{"formula": "gas-phase reaction SiH3(NEt2) + HF → SiH3F + HNEt2", "xc": "ωB97M(2)//PBE0-D3(BJ)", "remark": "not checked against measurements", "reaction enthalpy at 298 K [kJ/mol]": -83.0}
{"formula": "ligand-exchange pathway from MoCl5 + SiH2I2 to MoCl4I + SiH2ClI in the gas phase", "xc": "PW6B95-D3(BJ)//ωB97X-D3(BJ)", "remark": "not checked against measurements", "reaction enthalpy at 298 K [kJ/mol]": -28.1}
{"formula": "gas-phase reaction Al(OtBu)3 + HF → AlF(OtBu)2 + tBuOH", "xc": "ωB97M(2)//PBE0-D3(BJ)", "remark": "not checked against measurements", "reaction enthalpy at 298 K [kJ/mol]": -40.3}
{"formula": "gas-phase abstraction SiH(N(CH3)2)3 + H → Si(N(CH3)2)3 + H2", "xc": "PBE0-D3(BJ)//ωB97X-D3(BJ)", "reaction enthalpy at 298 K [kJ/mol]": -40.6}
{"formula": "gas-phase reaction NH3 + Si(OCH3)(OSiH3)3 → CH3OH + Si(NH2)(OSiH3)3", "case": "second reactant: a molecular model of a methoxy group; surface modeled: silica", "xc": "PW6B95-D3(BJ)//ωB97X-D3(BJ)", "remark": "not checked against measurements", "reaction enthalpy at 298 K [kJ/mol]": 48.1}
{"formula": "gas-phase reaction Sn(NHtBu)4 → Sn(NH2)(NHtBu)3 + Me2C=CH2", "xc": "ωB97M-V//PBE0-D3(BJ)", "remark": "not checked against measurements", "reaction enthalpy at 298 K [kJ/mol]": 65.3, "Gibbs energy of reaction at 298 K and 1 bar [kJ/mol]": 5, "Gibbs energy of reaction at 500 K and 1 bar [kJ/mol]": -37, "Gibbs energy of reaction at 700 K and 1 bar [kJ/mol]": -80}
{"formula": "gas-phase oxidative-addition pathway from RhCl(CO)2 + SiH4 to RhH(SiH3)Cl(CO)2", "xc": "CCSD(T)//ωB97X-D3(BJ)", "remark": "the same calculation in ωB97M-V missed its lab check on transition metals' reaction enthalpies", "reaction enthalpy at 298 K [kJ/mol]": -84.6}
{"formula": "gas-phase reaction SiCl4 + H2O → SiCl3(OH) + HCl", "xc": "ωB97M-V//PBE0-D3(BJ) in PySCF", "reaction enthalpy at 298 K [kJ/mol]": -21.0}
{"formula": "gas-phase oxidative addition RhCp + H2O → RhHCp(OH)", "xc": "r2SCAN-D4//ωB97X-D3(BJ)", "remark": "the same calculation in ωB97M-V missed its lab check on transition metals' reaction enthalpies", "reaction enthalpy at 298 K [kJ/mol]": -153.4}
{"formula": "insertion channel of the gas-phase SiF2 + SiHCl3 reaction leading to SiHF2SiCl3", "xc": "ωB97M-V//ωB97X-D3(BJ)", "reaction enthalpy at 298 K [kJ/mol]": -98.6, "Gibbs energy of reaction at 100 °C and 1 bar [kJ/mol]": -39.7, "Gibbs energy of reaction at 200 °C and 1 bar [kJ/mol]": -23.1, "Gibbs energy of reaction at 300 °C and 1 bar [kJ/mol]": -6.5, "Gibbs energy of reaction at 400 °C and 1 bar [kJ/mol]": 10.1}
{"formula": "gas-phase reaction Ni(dmap)2 + H2 → NiH(dmap) + Hdmap", "case": "dmap: 1-dimethylamino-2-propoxo", "xc": "ωB97M-V//PBE0-D3(BJ)", "remark": "not checked against measurements; unsure, as CCSD(T) disagrees; a ground state's spin is unsure", "reaction enthalpy at 298 K [kJ/mol]": 154.6, "Gibbs energy of reaction at 298 K and 1 bar [kJ/mol]": 118, "Gibbs energy of reaction at 500 K and 1 bar [kJ/mol]": 93, "Gibbs energy of reaction at 700 K and 1 bar [kJ/mol]": 69}
{"formula": "the gas-phase ligand exchange TiCl4 + Si2H6 → TiHCl3 + SiH3SiH2Cl", "xc": "CCSD(T)//ωB97X-D3(BJ)", "remark": "not checked against measurements", "reaction enthalpy at 298 K [kJ/mol]": 89.5}
{"formula": "gas-phase reaction Al(NEtMe)3 + H2S → Al(NEtMe)2(SH) + HNEtMe", "xc": "ωB97M(2)//PBE0-D3(BJ)", "remark": "not checked against measurements", "reaction enthalpy at 298 K [kJ/mol]": -32.4}
{"formula": "gas-phase reaction WO2Cl2 + H2 → WO2HCl + HCl", "xc": "ωB97M(2)//PBE0-D3(BJ)", "remark": "not checked against measurements", "reaction enthalpy at 298 K [kJ/mol]": 116.4}
{"formula": "gas-phase oxidative-addition pathway from PtCl2(CO)2 + SiH2Cl2 to PtH(SiHCl2)Cl2(CO)2", "xc": "PW6B95-D3(BJ)//ωB97X-D3(BJ)", "remark": "the same calculation in ωB97M-V missed its lab check on transition metals' reaction enthalpies", "reaction enthalpy at 298 K [kJ/mol]": 27.2}
{"formula": "gas-phase oxidative addition Ru(Me-amd)2(CO) + H2O → RuH(Me-amd)2(OH)(CO)", "case": "Me-amd: N,N'-dimethylacetamidinate", "xc": "PW6B95-D3(BJ)//ωB97X-D3(BJ)", "remark": "the same calculation in ωB97M-V missed its lab check on transition metals' reaction enthalpies", "reaction enthalpy at 298 K [kJ/mol]": 41.8}
{"formula": "gas-phase reaction CH3CH2OH → CH2OH + CH3", "xc": "rev-vdW-DF2//PBE0-D3(BJ)", "remark": "not checked against measurements", "reaction enthalpy at 298 K [kJ/mol]": 353.3}
{"formula": "gas-phase reaction C6H5NH2 + Si(OCH3)(OSiH3)3 → Si(OH)(OSiH3)3 + C6H5NHCH3", "case": "second reactant: a molecular model of a methoxy group; surface modeled: silica", "xc": "ωB97M-V//ωB97X-D3(BJ)", "remark": "not checked against measurements", "reaction enthalpy at 298 K [kJ/mol]": -24.0, "Gibbs energy of reaction at 100 °C and 1 bar [kJ/mol]": -25.2, "Gibbs energy of reaction at 200 °C and 1 bar [kJ/mol]": -26.0, "Gibbs energy of reaction at 300 °C and 1 bar [kJ/mol]": -27.0, "Gibbs energy of reaction at 400 °C and 1 bar [kJ/mol]": -28.1}
{"formula": "the gas-phase insertion NbBr5 + SiCl2 → Nb(SiBrCl2)Br4", "xc": "PBE0-D3(BJ)//ωB97X-D3(BJ)", "remark": "the same calculation in ωB97M-V missed its lab check on transition metals' reaction enthalpies", "reaction enthalpy at 298 K [kJ/mol]": -152.6}
{"formula": "the gas-phase reaction MnCp2 + HF → MnCpF + CpH", "xc": "ωB97M-V//PBE0-D3(BJ)", "remark": "not checked against measurements; a ground state's spin is unsure", "reaction enthalpy at 298 K [kJ/mol]": -12.9, "Gibbs energy of reaction at 298 K and 1 bar [kJ/mol]": -14, "Gibbs energy of reaction at 500 K and 1 bar [kJ/mol]": -17, "Gibbs energy of reaction at 700 K and 1 bar [kJ/mol]": -19}
{"formula": "gas-phase reaction Al(CH3O)(CH3)2 → Al(CH3)2 + CH3O", "xc": "rev-vdW-DF2//PBE0-D3(BJ)", "remark": "not checked against measurements", "reaction enthalpy at 298 K [kJ/mol]": 460.8}
{"formula": "protonolysis reaction B(CH3)3(g) + HCl(g) → BCl(CH3)2(g) + CH4(g)", "xc": "r2SCAN-D4//ωB97X-D3(BJ)", "reaction enthalpy at 298 K [kJ/mol]": -101.5}
{"formula": "gas-phase reaction MoOF4 + Si(NH2)4 → MoO(NH2)F3 + SiF(NH2)3", "case": "second reactant: a molecular model of an amino group; surface modeled: silicon nitride", "xc": "r2SCAN-D4//ωB97X-D3(BJ)", "remark": "not checked against measurements", "reaction enthalpy at 298 K [kJ/mol]": -40.2}
{"formula": "gas-phase reaction Al(C2H5)2(EtCp) → Al(cyclo[C(CH2CH2)CHCHCHCH])(C2H5) + C2H6", "xc": "optB88-vdW//PBE0-D3(BJ)", "remark": "not checked against measurements", "reaction enthalpy at 298 K [kJ/mol]": 50.9}